Simulation summary

Q: What does vdW-DF-cx give for KNaF<sub>2</sub> [R-3m] (strained +4.5% in shear between [11-20] and [0001])?
A: The energy relative to the unstrained cell is 2.744 meV/atom and the shear stress is 1.232 GPa.

Task: estimate the GGA-PBEsol result for a sheet of WMoTe<sub>4</sub> (+0.8% in-plane biaxial strain).
Answer: energy relative to the unstrained cell 1.548 meV/atom and mean in-plane stress, positive in tension 0.865 N/m

Task: estimate the MACE-MPA-0 (machine-learned potential) result for NaO [P-62m] (-1.6% biaxial strain in the (11-20) plane).
Answer: energy relative to the unstrained cell 2.353 meV/atom and mean in-plane stress, positive in tension -1.827 GPa

Q: What does GGA-PBEsol give for CsTlTiF<sub>6</sub> [P3m1] (-3% uniaxial deformation along [11-20])?
A: The energy relative to the unstrained cell is 1.576 meV/atom and the uniaxial stress, positive in tension is -0.856 GPa.

Task: estimate the LDA result for a sheet of BiSbS<sub>3</sub> (-1.6% in-plane biaxial strain).
Answer: energy relative to the unstrained cell 4.685 meV/atom and mean in-plane stress, positive in tension -1.731 N/m

Task: estimate the PET-OMat-S (machine-learned potential) result for a sheet of Sn2S3Se (+2% biaxial strain in its plane).
Answer: energy relative to the unstrained cell 7.704 meV/atom and mean in-plane stress, positive in tension 1.460 N/m

Task: estimate the GGA-PBE result for HfZrTi<sub>2</sub>O<sub>8</sub> [C222] (-1.5% uniaxial deformation along [010]).
Answer: energy relative to the unstrained cell 1.221 meV/atom and uniaxial stress, positive in tension -1.864 GPa

Q: What does LDA give for a sheet of diantimony tritelluride (-1.5% in-plane biaxial strain)?
A: The energy relative to the unstrained cell is 3.873 meV/atom and the mean in-plane stress, positive in tension is -1.373 N/m.

Q: What does PET-OMat-S (machine-learned potential) give for Mn2OSe [P-4m2] (-1% biaxial strain in the (001) plane)?
A: The energy relative to the unstrained cell is 1.593 meV/atom and the mean in-plane stress, positive in tension is 0.737 GPa.

Q: What does GGA-PBEsol give for Ba<sub>2</sub>ZrTiO<sub>6</sub> [P4/mmm] (+1.6% uniaxial deformation along [001])?
A: The energy relative to the unstrained cell is 2.789 meV/atom and the uniaxial stress, positive in tension is 4.118 GPa.

Task: estimate the PET-OMAD-S (machine-learned potential) result for rubidium tellurite [C2/m] (+2% equibiaxial strain in (010)).
Answer: energy relative to the unstrained cell 2.031 meV/atom and mean in-plane stress, positive in tension 0.631 GPa

Q: What does PET-OMAD-S (machine-learned potential) give for ScInN<sub>2</sub> [Cm] (-3.6% uniaxial deformation along [100], cell otherwise fixed)?
A: The energy relative to the unstrained cell is 16.36 meV/atom and the uniaxial stress, positive in tension is -13.16 GPa.

Q: What does GGA-PBEsol give for wurtzite mercury(II) telluride (+0.75% equibiaxial strain in (11-20))?
A: The energy relative to the unstrained cell is 0.701 meV/atom and the mean in-plane stress, positive in tension is 0.432 GPa.

Q: What does PET-OMat-S (machine-learned potential) give for Ta<sub>2</sub>WMo<sub>3</sub>C<sub>6</sub> [Cm] (+1.5% uniaxial deformation along [001])?
A: The energy relative to the unstrained cell is 2.698 meV/atom and the uniaxial stress, positive in tension is 4.023 GPa.

Task: estimate the EAM (force field) result for MgAg<sub>6</sub> [I4/mmm] (+0.5% uniaxial deformation along [100]).
Answer: energy relative to the unstrained cell 0.102 meV/atom and uniaxial stress, positive in tension 0.362 GPa

Q: What does PBEsol+SOC give for a sheet of platinum(IV) selenide (-0.75% in-plane biaxial strain)?
A: The energy relative to the unstrained cell is 1.542 meV/atom and the mean in-plane stress, positive in tension is -0.755 N/m.

Task: estimate the GGA-PBEsol result for Hf1 Pd1 Pt1 Si2 Zr1 [Pmc21] ((010) plane strained biaxially by +1.6%, remaining dimensions unchanged).
Answer: energy relative to the unstrained cell 10.57 meV/atom and mean in-plane stress, positive in tension 6.449 GPa

Task: estimate the MACE-MPA-0 (machine-learned potential) result for TiMo3N4 [P2/m] (-2.4% biaxial strain in the (100) plane, other dimensions held).
Answer: energy relative to the unstrained cell 35.31 meV/atom and mean in-plane stress, positive in tension -25.68 GPa

Task: estimate the GGA-PBE result for HfSnS<sub>4</sub> [Imma] (-2.25% equibiaxial strain in (010)).
Answer: energy relative to the unstrained cell 6.989 meV/atom and mean in-plane stress, positive in tension -2.071 GPa

Q: What does PET-MAD-S 1.6 (machine-learned potential) give for In<sub>4</sub>GaP<sub>3</sub>Sb<sub>2</sub> [R3m] (-0.75% equibiaxial strain in (0001))?
A: The energy relative to the unstrained cell is 1.106 meV/atom and the mean in-plane stress, positive in tension is -0.813 GPa.

Task: estimate the SevenNet-0+D3(BJ) (machine-learned potential) result for trigonal Te [P3221] (-0.5% uniaxial strain along [1-100]) (remark: doubtful: this method may have relaxed the cell to another structure than the given one).
Answer: energy relative to the unstrained cell 0.013 meV/atom and uniaxial stress, positive in tension -0.038 GPa

Q: What does PET-OMat-S (machine-learned potential) give for HgZn2SeTe2 [P3m1] (-2.4% biaxial strain in the (0001) plane)?
A: The energy relative to the unstrained cell is 8.033 meV/atom and the mean in-plane stress, positive in tension is -1.859 GPa.

Task: estimate the EAM (force field) result for Ta2W2Mo [I4mm] (+2% biaxial strain in the (001) plane).
Answer: energy relative to the unstrained cell 15.10 meV/atom and mean in-plane stress, positive in tension 7.178 GPa

Q: What does GGA-PBE give for InAl<sub>3</sub>O<sub>6</sub> [Cm] (-0.5% equibiaxial strain in (001))?
A: The energy relative to the unstrained cell is 0.543 meV/atom and the mean in-plane stress, positive in tension is -1.618 GPa.